Computed values

Crystal	System	Functional	Remark	Work function shift ΔΦ on coating (vacuum-level step, excluding band bending) [eV]
bare hexagonal La2O3(0001)	ordered monolayer of C6H6O (R-OH → RO* + H*, R = phenyl, H* on a surface anion), areal density 4.99 nm⁻², 2-molecule supercell	optB88-vdW on rev-vdW-DF2 geometries	this kind of calculation missed its lab check; such changes were mostly too negative; includes a rearrangement of the surface	-0.28
Al2O3(1-102) (α phase, clean surface)	ordered monolayer of the alcohol C10H5F17O (R-OH → RO* + H*, R = 1H,1H,2H,2H-perfluorodecyl, H* on a surface anion), areal density 3.08 nm⁻², 3-molecule supercell	optB88-vdW on rev-vdW-DF2 geometries	this kind of calculation missed its lab check; such changes were mostly too negative	0.25